r2SCAN+rVV10 gives SnZrO4 (P2/c, monoclinic) an average volume per atom of 12.1 A^3/atom.

HISS gives NaCs2AsBr6 (Fm-3m, cubic) a HISS-predicted energy gap of 3.51 eV and an offset of the lowest direct gap above the band gap calculated with HISS of 0.25 eV.

DFT (r2SCAN) gives MgY27B53 (P-6m2, hexagonal) a magnetic moment of 0.00 μ_B/atom.

DFT (r2SCAN) predicts that the (311) face of HgCu4Dy (F-43m, cubic) has a surface energy γ of 1.52 J/m².

hybrid DFT (HSE06) gives InY3O6 (R-3, rhombohedral) a minimum direct CB1–CB2 splitting near the CBM (HSE06, up to 5 eV) of 1.29 eV.

DFT (r2SCAN) gives Al6HfLi (P4/mmm, tetragonal) a fluorine adsorption energy calculated with the r²SCAN functional of -1.942 eV.

When SnSr2Se3F2 (orthorhombic) is measured, the band gap is 2.24 eV. DD-r2SCANH with spin-orbit coupling predicts that SnSr2Se3F2 (Pnma, orthorhombic) has a calculated band gap E_g of 2.99 eV.

DFT (r2SCAN) gives the (110) face of TaGe (Pnma, orthorhombic) an E_vac − E_F of 4.54 eV.